Calculated properties

Compound	System	Method	Remark	Result
(110)-oriented Si surface capped with H atoms	reaction Ga(CH3)3(g) + H* → Ga(CH3)2* + CH4(g) (exchange with a surface group; the two bonds swap partners) at a surface Si atom, 1.25 nm² cell	r2SCAN+rVV10	its k-points omit Γ, so the gap may be too wide	calculated initial band gap Eg of the thin slab with its surface states 2.07 eV; calculated gap between the highest occupied and lowest unoccupied levels of the thin slab at the transition state (surface states included) 2.03 eV; calculated thin-slab band gap including surface states after the reaction and removal of any gaseous product 2.03 eV
amorphous SiO2 with 1.4 free OH per nm²	etch step (*O)SiF3 + HF(g) + H2O(g) → *OH + H2O(g) + SiF4(g) (HF breaking the last Si-O back bond, with H2O as the proton's relay; once the site has reacted with 2 HF), at the Si that starts bonded to F at 1.56, F at 1.57, F at 1.58 and O at 1.59 Å, whose 1.59 Å bond breaks, 1.45 nm² cell	HSE06-D3(BJ)//r2SCAN+rVV10	one patch of a glass that a learned potential made; one site of one small amorphous model; the surface is metastable, as it has a lower form	calculated energy gap Eg of the thin slab with its surface states prior to the reaction 7.06 eV; slab HOMO energy vs. vacuum before the reaction step -9.25 eV; E_LUMO − E_vac of the slab before reaction -2.19 eV; calculated thin-slab band gap including surface states after the reaction step and removal of any gaseous product 7.05 eV; E_HOMO of the reacted slab (E_vac = 0, any gas product removed) -8.96 eV; position of the slab's lowest empty electronic level after the step and loss of any gaseous product (vacuum level set to zero) -1.91 eV
a-Si3N4 surface at coverages of 4.3 nm⁻² for NH2 and 4.3 nm⁻² for NH	etch step (*N)3SiF + HF(g) + H2O(g) → (*N)2SiF2 + *NH + H2O(g) (HF breaking the Si-N back bond, with H2O as the proton's relay), at the Si that starts bonded to F at 1.61, N at 1.74, N at 1.74 and N at 1.75 Å, whose 1.74 Å bond breaks, 1.16 nm² cell	HSE06-D3(BJ)//r2SCAN+rVV10	its edge-sharing tetrahedra may be unusually reactive; one patch of a glass that a learned potential made; one site of one small amorphous model; the surface is metastable, as it has a lower form	calculated thin-slab band gap including surface states after the reaction step and removal of any gaseous product 4.72 eV; E_HOMO of the reacted slab (E_vac = 0, any gas product removed) -5.54 eV; position of the slab's lowest empty electronic level after the step and loss of any gaseous product (vacuum level set to zero) -0.82 eV